## AgSeBr4 (C2/c)
r2SCAN+rVV10 results
electron occupation of the 4d subshell per silver atom: 9.8
occupied Ag 4d band center relative to the Fermi level: -2.81 eV
electron occupation of the 4p subshell per selenium atom: 3.5
electron occupation of the 4p subshell per bromine atom: 5.3
occupied Br 4p band center relative to the Fermi level: -2.70 eV